DFT results

Crystal; Case; Method; Remark; Result
single gas-phase pair of neutral I and Ir atoms; lowest electronic state found, relative to the separate atoms; scalar-relativistic r2SCAN; not checked against measurements; "interatomic potential at 0.4 Å 8706.5 eV; interatomic potential at 0.45 Å 6053.9 eV; interatomic potential at 0.5 Å 4361.0 eV; interatomic potential at 0.6 Å 2429.8 eV; interatomic potential at 0.7 Å 1401.8 eV; interatomic potential at 0.8 Å 831.7 eV"
single gas-phase pair of neutral Li and Nb atoms; lowest electronic state found, relative to the separate atoms; scalar-relativistic MP2; not checked against measurements; "interatomic potential at 0.35 Å 780.6 eV; interatomic potential at 0.4 Å 559.4 eV; interatomic potential at 0.45 Å 406.5 eV; interatomic potential at 0.5 Å 300.3 eV; interatomic potential at 0.6 Å 172.9 eV; interatomic potential at 0.7 Å 105.8 eV"
single gas-phase pair of neutral Y and Ta atoms; lowest electronic state found, relative to the separate atoms; scalar-relativistic r2SCAN; not checked against measurements; "interatomic potential at 0.35 Å 9612.1 eV; interatomic potential at 0.4 Å 6592.0 eV; interatomic potential at 0.45 Å 4642.4 eV; interatomic potential at 0.5 Å 3294.9 eV; interatomic potential at 0.6 Å 1721.0 eV; interatomic potential at 0.7 Å 974.8 eV"
single gas-phase pair of neutral As and Pd atoms; lowest electronic state found, relative to the separate atoms; scalar-relativistic r2SCAN; not checked against measurements; "interatomic potential at 0.7 Å 704.8 eV; interatomic potential at 0.8 Å 433.8 eV; interatomic potential at 0.9 Å 272.2 eV; interatomic potential at 1 Å 169.3 eV; interatomic potential at 1.1 Å 103.4 eV; interatomic potential at 1.2 Å 62.99 eV"
neutral Cr atom interacting with a second neutral Cr atom in vacuum; lowest electronic state found, relative to the separate atoms; scalar-relativistic LDA; not checked against measurements; "interatomic potential at 0.2 Å 10692.9 eV; interatomic potential at 0.25 Å 6549.4 eV; interatomic potential at 0.3 Å 4185.2 eV; interatomic potential at 0.35 Å 2803.1 eV; interatomic potential at 0.4 Å 1966.1 eV; interatomic potential at 0.45 Å 1431.8 eV"
single gas-phase pair of neutral Fe and Ru atoms; lowest electronic state found, relative to the separate atoms; scalar-relativistic ωB97M-V; not checked against measurements; "interatomic potential at 1.2 Å 34.63 eV; interatomic potential at 1.3 Å 19.34 eV; interatomic potential at 1.4 Å 10.58 eV; interatomic potential at 1.5 Å 5.789 eV; interatomic potential at 1.6 Å 3.139 eV; interatomic potential at 1.8 Å 0.400 eV"
single gas-phase pair of neutral Ne and Cd atoms; lowest electronic state found, relative to the separate atoms; scalar-relativistic r2SCAN; not checked against measurements; "interatomic potential at 0.5 Å 954.5 eV; interatomic potential at 0.6 Å 537.3 eV; interatomic potential at 0.7 Å 320.5 eV; interatomic potential at 0.8 Å 200.3 eV; interatomic potential at 0.9 Å 129.8 eV; interatomic potential at 1 Å 85.83 eV"
single gas-phase pair of neutral Y and In atoms; lowest electronic state found, relative to the separate atoms; scalar-relativistic ωB97M-V; not checked against measurements; "interatomic potential at 2.2 Å 2.060 eV; interatomic potential at 2.4 Å 0.318 eV; interatomic potential at 2.6 Å -0.538 eV"
an isolated pair of neutral O and Cs atoms; lowest electronic state found, relative to the separate atoms; scalar-relativistic MP2; not checked against measurements; "interatomic potential at 0.2 Å 7995.8 eV; interatomic potential at 0.25 Å 4926.0 eV; interatomic potential at 0.3 Å 3256.0 eV; interatomic potential at 0.35 Å 2272.0 eV; interatomic potential at 0.4 Å 1630.2 eV; interatomic potential at 0.45 Å 1183.4 eV"
single gas-phase pair of neutral Sn and Xe atoms; lowest electronic state found, relative to the separate atoms; scalar-relativistic MP2; not checked against measurements; "interatomic potential at 1.4 Å 66.59 eV; interatomic potential at 1.5 Å 46.97 eV; interatomic potential at 1.6 Å 33.28 eV; interatomic potential at 1.8 Å 16.71 eV; interatomic potential at 2 Å 8.299 eV; interatomic potential at 2.2 Å 4.029 eV"
an isolated pair of neutral S and Lu atoms; lowest electronic state found, relative to the separate atoms; scalar-relativistic Hartree-Fock; not checked against measurements; "interatomic potential at 0.6 Å 859.5 eV; interatomic potential at 0.7 Å 505.1 eV; interatomic potential at 0.8 Å 314.5 eV; interatomic potential at 0.9 Å 198.8 eV; interatomic potential at 1 Å 126.3 eV; interatomic potential at 1.1 Å 81.60 eV"
single gas-phase pair of neutral Ti and Re atoms; lowest electronic state found, relative to the separate atoms; scalar-relativistic LDA; "not checked against measurements; lacks spin-orbit coupling, which matters here"; "interatomic potential at 1 Å 121.1 eV; interatomic potential at 1.1 Å 69.22 eV; interatomic potential at 1.2 Å 37.71 eV; interatomic potential at 1.3 Å 18.44 eV; interatomic potential at 1.4 Å 6.903 eV; interatomic potential at 1.5 Å 0.318 eV"
single gas-phase pair of neutral F and Ca atoms; lowest electronic state found, relative to the separate atoms; scalar-relativistic ωB97M-V; not checked against measurements; "interatomic potential at 0.9 Å 50.01 eV; interatomic potential at 1 Å 30.83 eV; interatomic potential at 1.1 Å 18.85 eV; interatomic potential at 1.2 Å 10.64 eV; interatomic potential at 1.3 Å 4.793 eV; interatomic potential at 1.4 Å 0.716 eV"
single gas-phase pair of neutral He and Y atoms; lowest electronic state found, relative to the separate atoms; scalar-relativistic CCSD(T); not checked against measurements; "interatomic potential at 0.7 Å 77.60 eV; interatomic potential at 0.8 Å 50.59 eV; interatomic potential at 0.9 Å 34.13 eV; interatomic potential at 1 Å 23.37 eV; interatomic potential at 1.1 Å 16.03 eV; interatomic potential at 1.2 Å 10.93 eV"
single gas-phase pair of neutral I and W atoms; lowest electronic state found, relative to the separate atoms; scalar-relativistic ωB97M-V; "not checked against measurements; lacks spin-orbit coupling, which matters here"; "interatomic potential at 2 Å 2.114 eV; interatomic potential at 2.2 Å -1.334 eV; interatomic potential at 2.4 Å -2.721 eV"
single gas-phase pair of neutral Y and Te atoms; lowest electronic state found, relative to the separate atoms; scalar-relativistic CCSD(T); not checked against measurements; "interatomic potential at 0.9 Å 384.6 eV; interatomic potential at 1 Å 253.5 eV; interatomic potential at 1.1 Å 172.2 eV; interatomic potential at 1.2 Å 118.4 eV; interatomic potential at 1.3 Å 81.52 eV; interatomic potential at 1.4 Å 56.38 eV"
single gas-phase pair of neutral Se and Ag atoms; lowest electronic state found, relative to the separate atoms; scalar-relativistic CCSD(T); not checked against measurements; "interatomic potential at 1.6 Å 9.554 eV; interatomic potential at 1.8 Å 2.286 eV; interatomic potential at 2 Å -0.712 eV; interatomic potential at 2.2 Å -1.802 eV"
single gas-phase pair of neutral C and Ga atoms; lowest electronic state found, relative to the separate atoms; scalar-relativistic r2SCAN; not checked against measurements; "interatomic potential at 0.125 Å 8949.0 eV; interatomic potential at 0.15 Å 6460.7 eV; interatomic potential at 0.2 Å 3660.7 eV; interatomic potential at 0.25 Å 2270.6 eV; interatomic potential at 0.3 Å 1517.3 eV; interatomic potential at 0.35 Å 1067.4 eV"
an isolated pair of neutral Al and Ar atoms; lowest electronic state found, relative to the separate atoms; scalar-relativistic CCSD(T); not checked against measurements; "interatomic potential at 1.6 Å 7.670 eV; interatomic potential at 1.8 Å 3.841 eV; interatomic potential at 2 Å 2.047 eV; interatomic potential at 2.2 Å 1.140 eV; interatomic potential at 2.4 Å 0.643 eV; interatomic potential at 2.6 Å 0.354 eV"
single gas-phase pair of neutral Al and Kr atoms; lowest electronic state found, relative to the separate atoms; scalar-relativistic CCSD(T); not checked against measurements; "interatomic potential at 1.3 Å 33.91 eV; interatomic potential at 1.4 Å 23.58 eV; interatomic potential at 1.5 Å 16.41 eV; interatomic potential at 1.6 Å 11.48 eV; interatomic potential at 1.8 Å 5.762 eV; interatomic potential at 2 Å 3.017 eV"
single gas-phase pair of neutral In and Cs atoms; lowest electronic state found, relative to the separate atoms; scalar-relativistic MP2; not checked against measurements; "interatomic potential at 1.6 Å 32.21 eV; interatomic potential at 1.8 Å 16.56 eV; interatomic potential at 2 Å 8.582 eV; interatomic potential at 2.2 Å 4.383 eV; interatomic potential at 2.4 Å 2.104 eV; interatomic potential at 2.6 Å 0.850 eV"
single gas-phase pair of neutral O and Mn atoms; lowest electronic state found, relative to the separate atoms; scalar-relativistic LDA; not checked against measurements; "interatomic potential at 0.9 Å 31.82 eV; interatomic potential at 1 Å 16.07 eV; interatomic potential at 1.1 Å 6.552 eV; interatomic potential at 1.2 Å 0.780 eV; interatomic potential at 1.3 Å -3.065 eV; interatomic potential at 1.4 Å -5.217 eV"
single gas-phase pair of neutral Ba and Pt atoms; lowest electronic state found, relative to the separate atoms; scalar-relativistic MP2; "not checked against measurements; less sure, as one determinant describes the pair poorly"; interatomic potential at 0.8 Å 887.4 eV
an isolated pair of neutral Mg and Te atoms; lowest electronic state found, relative to the separate atoms; scalar-relativistic ωB97M-V; not checked against measurements; "interatomic potential at 2 Å 0.576 eV; interatomic potential at 2.2 Å -0.829 eV; interatomic potential at 2.4 Å -1.242 eV"
single gas-phase pair of neutral H and Ru atoms; lowest electronic state found, relative to the separate atoms; scalar-relativistic MP2; not checked against measurements; "interatomic potential at 0.6 Å 58.44 eV; interatomic potential at 0.7 Å 32.20 eV; interatomic potential at 0.8 Å 17.59 eV; interatomic potential at 0.9 Å 9.083 eV; interatomic potential at 1 Å 3.985 eV; interatomic potential at 1.1 Å 0.918 eV"
single gas-phase pair of neutral Be and La atoms; lowest electronic state found, relative to the separate atoms; scalar-relativistic CCSD(T); not checked against measurements; "interatomic potential at 1.6 Å 5.648 eV; interatomic potential at 2 Å 1.103 eV; interatomic potential at 2.2 Å 0.161 eV; interatomic potential at 2.4 Å -0.279 eV"
single gas-phase pair of neutral K and Rb atoms; lowest electronic state found, relative to the separate atoms; scalar-relativistic ωB97M-V; not checked against measurements; "interatomic potential at 0.6 Å 751.5 eV; interatomic potential at 0.7 Å 474.6 eV; interatomic potential at 0.8 Å 314.8 eV; interatomic potential at 0.9 Å 212.2 eV; interatomic potential at 1 Å 144.2 eV; interatomic potential at 1.1 Å 100.2 eV"
neutral Cl atom interacting with a second neutral Cl atom in vacuum; lowest electronic state found, relative to the separate atoms; scalar-relativistic MP2; "not checked against measurements; less sure, as one determinant describes the pair poorly"; "interatomic potential at 0.15 Å 10258.4 eV; interatomic potential at 0.2 Å 5892.0 eV; interatomic potential at 0.25 Å 3727.0 eV; interatomic potential at 0.3 Å 2566.0 eV"
an isolated pair of neutral Xe and Os atoms; lowest electronic state found, relative to the separate atoms; scalar-relativistic PBE0; not checked against measurements; "interatomic potential at 0.4 Å 8704.7 eV; interatomic potential at 0.45 Å 6044.4 eV; interatomic potential at 0.5 Å 4348.8 eV; interatomic potential at 0.6 Å 2418.1 eV; interatomic potential at 0.7 Å 1397.0 eV; interatomic potential at 0.8 Å 831.1 eV"
single gas-phase pair of neutral C and Ca atoms; lowest electronic state found, relative to the separate atoms; scalar-relativistic Hartree-Fock; not checked against measurements; "interatomic potential at 0.1 Å 8957.7 eV; interatomic potential at 0.125 Å 6304.6 eV; interatomic potential at 0.15 Å 4669.3 eV; interatomic potential at 0.2 Å 2790.9 eV; interatomic potential at 0.25 Å 1773.1 eV; interatomic potential at 0.3 Å 1178.2 eV"
single gas-phase pair of neutral N and Br atoms; lowest electronic state found, relative to the separate atoms; scalar-relativistic CCSD(T); "not checked against measurements; less sure, as one determinant describes the pair poorly"; "interatomic potential at 0.3 Å 2067.8 eV; interatomic potential at 0.35 Å 1414.1 eV"
single gas-phase pair of neutral B and Fe atoms; lowest electronic state found, relative to the separate atoms; scalar-relativistic Hartree-Fock; not checked against measurements; "interatomic potential at 0.8 Å 53.93 eV; interatomic potential at 0.9 Å 32.76 eV; interatomic potential at 1 Å 20.08 eV; interatomic potential at 1.1 Å 12.80 eV; interatomic potential at 1.2 Å 8.374 eV; interatomic potential at 1.3 Å 5.483 eV"